Ba7SrPt3 (space group Cm) / r2SCAN+rVV10 / mean Bader charge (Ba) 0.70 e / mean Bader charge (Sr) 0.89 e / mean Bader charge (Pt) -1.88 e